Calculated properties

1. reaction of SiH₂Cl₂ with HBr to form SiH₂BrCl and HCl in the gas phase: transition-state theory with Eckart tunneling on PBE0-D3(BJ)//ωB97X-D3(BJ) (remark: the same calculation in ωB97M-V missed its lab check on rates) log₁₀ of the rate coefficient in cm³ molecule⁻¹ s⁻¹ at 100 °C in the high-pressure limit -31.2, log₁₀ of the rate coefficient in cm³ molecule⁻¹ s⁻¹ at 200 °C in the high-pressure limit -27.3, log₁₀ of the rate coefficient in cm³ molecule⁻¹ s⁻¹ at 300 °C in the high-pressure limit -24.7, log₁₀ of the rate coefficient in cm³ molecule⁻¹ s⁻¹ at 400 °C in the high-pressure limit -22.9
2. GaF₃ + SiCl₄ → GaClF₂ + SiCl₃F (gas-phase ligand exchange): transition-state theory with Eckart tunneling on CCSD(T)//ωB97X-D3(BJ) (remark: not checked against measurements; overstated, as the saddle lies below the reactants; its basis overbinds saddles with such heavy atoms, so the barrier is probably too low) log₁₀ of the rate coefficient in cm³ molecule⁻¹ s⁻¹ at 100 °C in the high-pressure limit -13.7, log₁₀ of the rate coefficient in cm³ molecule⁻¹ s⁻¹ at 200 °C in the high-pressure limit -13.8, log₁₀ of the rate coefficient in cm³ molecule⁻¹ s⁻¹ at 300 °C in the high-pressure limit -13.9, log₁₀ of the rate coefficient in cm³ molecule⁻¹ s⁻¹ at 400 °C in the high-pressure limit -13.9
3. gas-phase protolysis Si(CH3)(N(CH3)2)(NH2)2 + NH3 → Si(N(CH3)2)(NH2)3 + CH4: transition-state theory with Eckart tunneling on PW6B95-D3(BJ)//ωB97X-D3(BJ) (remark: the same calculation in ωB97M-V missed its lab check on rates) log₁₀ of the rate coefficient in cm³ molecule⁻¹ s⁻¹ at 100 °C in the high-pressure limit -39.8, log₁₀ of the rate coefficient in cm³ molecule⁻¹ s⁻¹ at 200 °C in the high-pressure limit -34.4, log₁₀ of the rate coefficient in cm³ molecule⁻¹ s⁻¹ at 300 °C in the high-pressure limit -30.9, log₁₀ of the rate coefficient in cm³ molecule⁻¹ s⁻¹ at 400 °C in the high-pressure limit -28.3
4. reaction of GeH₄ with HBr to form GeH₃Br and H₂ in the gas phase: transition-state theory with Eckart tunneling on PBE0-D3(BJ)//ωB97X-D3(BJ) (remark: the same calculation in ωB97M-V missed its lab check on rates) log₁₀ of the rate coefficient in cm³ molecule⁻¹ s⁻¹ at 100 °C in the high-pressure limit -32.3, log₁₀ of the rate coefficient in cm³ molecule⁻¹ s⁻¹ at 200 °C in the high-pressure limit -27.9, log₁₀ of the rate coefficient in cm³ molecule⁻¹ s⁻¹ at 300 °C in the high-pressure limit -25.0, log₁₀ of the rate coefficient in cm³ molecule⁻¹ s⁻¹ at 400 °C in the high-pressure limit -22.9
5. gas-phase oxidative addition Ru(cod)(CO)2 + H2O → RuH(cod)(OH)(CO)2, cod: 1,5-cyclooctadiene: transition-state theory with Eckart tunneling on PBE0-D3(BJ)//ωB97X-D3(BJ) (remark: the same calculation in ωB97M-V missed its lab check on rates; may be far slower at low pressure) log₁₀ of the rate coefficient in cm³ molecule⁻¹ s⁻¹ at 100 °C in the high-pressure limit -25.7, log₁₀ of the rate coefficient in cm³ molecule⁻¹ s⁻¹ at 200 °C in the high-pressure limit -23.4, log₁₀ of the rate coefficient in cm³ molecule⁻¹ s⁻¹ at 300 °C in the high-pressure limit -21.7, log₁₀ of the rate coefficient in cm³ molecule⁻¹ s⁻¹ at 400 °C in the high-pressure limit -20.6
6. GaH(C₂H₅)₂ + SiH₄ → GaH₂(C₂H₅) + SiH₃CH₂CH₃ (gas-phase ligand exchange): transition-state theory with Eckart tunneling on ωB97M-V//ωB97X-D3(BJ) (remark: not checked against measurements) log₁₀ of the rate coefficient in cm³ molecule⁻¹ s⁻¹ at 100 °C in the high-pressure limit -30.4, log₁₀ of the rate coefficient in cm³ molecule⁻¹ s⁻¹ at 200 °C in the high-pressure limit -26.9, log₁₀ of the rate coefficient in cm³ molecule⁻¹ s⁻¹ at 300 °C in the high-pressure limit -24.7, log₁₀ of the rate coefficient in cm³ molecule⁻¹ s⁻¹ at 400 °C in the high-pressure limit -23.0
7. the gas-phase protolysis Al(CH3)2Cl + CH3CH(CH3)OH → Al(CH3CH(CH3)O)(CH3)Cl + CH4: transition-state theory with Eckart tunneling on r2SCAN-D4//ωB97X-D3(BJ) (remark: the same calculation in ωB97M-V missed its lab check on rates; overstated, as the saddle lies below the reactants) log₁₀ of the rate coefficient in cm³ molecule⁻¹ s⁻¹ at 100 °C in the high-pressure limit -10.1, log₁₀ of the rate coefficient in cm³ molecule⁻¹ s⁻¹ at 200 °C in the high-pressure limit -11.2, log₁₀ of the rate coefficient in cm³ molecule⁻¹ s⁻¹ at 300 °C in the high-pressure limit -11.9, log₁₀ of the rate coefficient in cm³ molecule⁻¹ s⁻¹ at 400 °C in the high-pressure limit -12.4
8. the gas-phase oxidative addition Rh(acac)(CO) + HF → RhH(acac)F(CO), acac: acetylacetonate: transition-state theory with Eckart tunneling on ωB97M-V//ωB97X-D3(BJ) (remark: this method missed its lab check on rates; may be far slower at low pressure) log₁₀ of the rate coefficient in cm³ molecule⁻¹ s⁻¹ at 100 °C in the high-pressure limit -15.8, log₁₀ of the rate coefficient in cm³ molecule⁻¹ s⁻¹ at 200 °C in the high-pressure limit -15.3, log₁₀ of the rate coefficient in cm³ molecule⁻¹ s⁻¹ at 300 °C in the high-pressure limit -14.9, log₁₀ of the rate coefficient in cm³ molecule⁻¹ s⁻¹ at 400 °C in the high-pressure limit -14.6
9. SiH₂ClCH₃ + AlH₃ → SiH₃Cl + AlH₂(CH₃) (gas-phase ligand exchange): transition-state theory with Eckart tunneling on CCSD(T)//ωB97X-D3(BJ) (remark: not checked against measurements) log₁₀ of the rate coefficient in cm³ molecule⁻¹ s⁻¹ at 100 °C in the high-pressure limit -26.1, log₁₀ of the rate coefficient in cm³ molecule⁻¹ s⁻¹ at 200 °C in the high-pressure limit -23.5, log₁₀ of the rate coefficient in cm³ molecule⁻¹ s⁻¹ at 300 °C in the high-pressure limit -21.8, log₁₀ of the rate coefficient in cm³ molecule⁻¹ s⁻¹ at 400 °C in the high-pressure limit -20.6
10. gas-phase ligand exchange TaH3Cp2 + AlCl3 → TaH3CpCl + AlCpCl2: transition-state theory with Eckart tunneling on PBE0-D3(BJ)//ωB97X-D3(BJ) (remark: not checked against measurements; the pair may be trapped as a complex) log₁₀ of the rate coefficient in cm³ molecule⁻¹ s⁻¹ at 100 °C in the high-pressure limit -25.9, log₁₀ of the rate coefficient in cm³ molecule⁻¹ s⁻¹ at 200 °C in the high-pressure limit -23.7, log₁₀ of the rate coefficient in cm³ molecule⁻¹ s⁻¹ at 300 °C in the high-pressure limit -22.2, log₁₀ of the rate coefficient in cm³ molecule⁻¹ s⁻¹ at 400 °C in the high-pressure limit -21.1
11. reaction of MoOF₄ with H₂O₂ to form MoO(OOH)F₃ and HF in the gas phase: transition-state theory with Eckart tunneling on ωB97M-V//ωB97X-D3(BJ) (remark: this method missed its lab check on rates) log₁₀ of the rate coefficient in cm³ molecule⁻¹ s⁻¹ at 100 °C in the high-pressure limit -18.8, log₁₀ of the rate coefficient in cm³ molecule⁻¹ s⁻¹ at 200 °C in the high-pressure limit -17.8, log₁₀ of the rate coefficient in cm³ molecule⁻¹ s⁻¹ at 300 °C in the high-pressure limit -17.0, log₁₀ of the rate coefficient in cm³ molecule⁻¹ s⁻¹ at 400 °C in the high-pressure limit -16.5
12. reaction of SiH₂I₂ with HN(CH₃)₂ to form SiHI₂N(CH₃)₂ and H₂ in the gas phase: transition-state theory with Eckart tunneling on PBE0-D3(BJ)//ωB97X-D3(BJ) (remark: the same calculation in ωB97M-V missed its lab check on rates) log₁₀ of the rate coefficient in cm³ molecule⁻¹ s⁻¹ at 100 °C in the high-pressure limit -28.2, log₁₀ of the rate coefficient in cm³ molecule⁻¹ s⁻¹ at 200 °C in the high-pressure limit -25.6, log₁₀ of the rate coefficient in cm³ molecule⁻¹ s⁻¹ at 300 °C in the high-pressure limit -23.8, log₁₀ of the rate coefficient in cm³ molecule⁻¹ s⁻¹ at 400 °C in the high-pressure limit -22.4
13. gas-phase abstraction Sc(MeCp)3 + CH3 → Sc(cyclo[C(CH2)CHCHCHCH])(MeCp)2 + CH4: transition-state theory with Eckart tunneling on r2SCAN-D4//ωB97X-D3(BJ) (remark: not checked against measurements) log₁₀ of the rate coefficient in cm³ molecule⁻¹ s⁻¹ at 100 °C in the high-pressure limit -15.8, log₁₀ of the rate coefficient in cm³ molecule⁻¹ s⁻¹ at 200 °C in the high-pressure limit -15.3, log₁₀ of the rate coefficient in cm³ molecule⁻¹ s⁻¹ at 300 °C in the high-pressure limit -15.0, log₁₀ of the rate coefficient in cm³ molecule⁻¹ s⁻¹ at 400 °C in the high-pressure limit -14.7
14. the gas-phase protolysis Rh(C2H4)2(acac) + N2H4 → Rh(NH2NH)(C2H4)2 + Hacac, Hacac: acetylacetone (enol), acac: acetylacetonate: transition-state theory with Eckart tunneling on PBE0-D3(BJ)//ωB97X-D3(BJ) (remark: the same calculation in ωB97M-V missed its lab check on rates; a lower saddle may exist; another path may be far faster) log₁₀ of the rate coefficient in cm³ molecule⁻¹ s⁻¹ at 100 °C in the high-pressure limit -26.8, log₁₀ of the rate coefficient in cm³ molecule⁻¹ s⁻¹ at 200 °C in the high-pressure limit -24.2, log₁₀ of the rate coefficient in cm³ molecule⁻¹ s⁻¹ at 300 °C in the high-pressure limit -22.4, log₁₀ of the rate coefficient in cm³ molecule⁻¹ s⁻¹ at 400 °C in the high-pressure limit -21.2
15. the gas-phase protolysis Zr(N(CH3)2)4 + N2H4 → Zr(N(CH3)2)3(NH2NH) + HN(CH3)2: transition-state theory with Eckart tunneling on PW6B95-D3(BJ)//ωB97X-D3(BJ) (remark: the same calculation in ωB97M-V missed its lab check on rates; overstated, as the saddle lies below the reactants) log₁₀ of the rate coefficient in cm³ molecule⁻¹ s⁻¹ at 100 °C in the high-pressure limit -14.4, log₁₀ of the rate coefficient in cm³ molecule⁻¹ s⁻¹ at 200 °C in the high-pressure limit -14.6, log₁₀ of the rate coefficient in cm³ molecule⁻¹ s⁻¹ at 300 °C in the high-pressure limit -14.6, log₁₀ of the rate coefficient in cm³ molecule⁻¹ s⁻¹ at 400 °C in the high-pressure limit -14.6
16. NiCl + GeH₃Cl abstraction channel of the gas-phase NiCl₂ + GeH₃ reaction: transition-state theory with Eckart tunneling on ωB97M-V//ωB97X-D3(BJ) (remark: not checked against measurements; in ωB97M-V at 300 °C it's limited by collisions, so only an upper bound; overstated, as the saddle lies below the reactants) log₁₀ of the rate coefficient in cm³ molecule⁻¹ s⁻¹ at 100 °C in the high-pressure limit -9.5, log₁₀ of the rate coefficient in cm³ molecule⁻¹ s⁻¹ at 200 °C in the high-pressure limit -9.4, log₁₀ of the rate coefficient in cm³ molecule⁻¹ s⁻¹ at 300 °C in the high-pressure limit -9.4, log₁₀ of the rate coefficient in cm³ molecule⁻¹ s⁻¹ at 400 °C in the high-pressure limit -9.4